## monoclinic Pd$_4$Ge$_3$Si in Pm
DFT-r2SCAN results
C11: 209 GPa
C12: 123 GPa
C13: 102 GPa
C22: 165 GPa
C23: 126 GPa
C33: 205 GPa

## monoclinic AuMg$_3$Sr in P2$_1$/m
DFT-r2SCAN results
C44: 5.3 GPa
C55: 19.9 GPa
C66: 11.0 GPa
C15: -0.9 GPa
C25: 3.6 GPa
C35: -3.1 GPa

## triclinic Cr$_2$XeF$_{10}$ in P-1
r2SCAN+U+rVV10 results
C24: -6.6 GPa
C25: 0.6 GPa
C26: 1.7 GPa
C34: -6.6 GPa
C35: 5.0 GPa
C36: 0.8 GPa

## rhombohedral TiAg$_3$Y$_3$S$_8$ in R-3m
DFT-r2SCAN results
C11: 125 GPa
C12: 43.3 GPa
C13: 42.9 GPa
C33: 74.0 GPa
C44: 3.4 GPa
C14: -0.3 GPa

## monoclinic LaYS$_3$ (lanthanum yttrium sulfide) in P2$_1$/m
r2SCAN+rVV10 results
C46: 2.3 GPa

## orthorhombic NiScP in Pnma
DFT-r2SCAN results
C11: 270 GPa
C12: 93.6 GPa
C13: 90.6 GPa
C22: 283 GPa
C23: 114 GPa
C33: 273 GPa

## tetragonal In$_2$SbAs in P-4m2
r2SCAN+rVV10 results
C11: 90.9 GPa
C12: 23.9 GPa
C13: 41.1 GPa
C33: 74.1 GPa
C44: 32.3 GPa
C66: 16.4 GPa

## tetragonal SnIn$_3$Zn$_4$Ba$_2$ in P-4m2
DFT-r2SCAN results
C11: 72.6 GPa
C12: 28.1 GPa
C13: 35.7 GPa
C33: 75.3 GPa
C44: 20.9 GPa
C66: 25.6 GPa

## monoclinic Hf$_6$CN$_5$ in C2/m
DFT-r2SCAN results
C46: 38.7 GPa

## trigonal Rh$_3$HfY$_2$ in P-3m1
DFT-r2SCAN results
C11: 192 GPa
C12: 121 GPa
C13: 108 GPa
C33: 171 GPa
C44: 30.9 GPa
C14: 11.4 GPa

## Be4B6O12Se in I-43m
DFT-r2SCAN results
C11: 354 GPa
C12: 130 GPa
C44: 163 GPa

## monoclinic ScY$_2$LaS$_4$ in P2/m
DFT-r2SCAN results
C46: 33.5 GPa

## triclinic C$_5$H$_6$N$_2$NiO$_6$ in P-1
r2SCAN+U+rVV10 results
C45: 10.1 GPa
C46: -3.4 GPa
C56: -7.6 GPa

## hexagonal IrMn$_3$ in P6$_3$/mmc
DFT-r2SCAN results
C11: 220 GPa
C12: 128 GPa
C13: 62.2 GPa
C33: 278 GPa
C44: 46.4 GPa

## monoclinic In$_2$Ca$_3$P$_4$ in C2/c
DFT-r2SCAN results
C44: 28.1 GPa
C55: 33.5 GPa
C66: 37.7 GPa
C15: -2.4 GPa
C25: -2.6 GPa
C35: -10.7 GPa

## monoclinic AlLa$_6$Se$_5$ in C2/m
r2SCAN+rVV10 results
C11: 113 GPa
C12: 35.9 GPa
C13: 53.1 GPa
C22: 113 GPa
C23: 53.4 GPa
C33: 94.1 GPa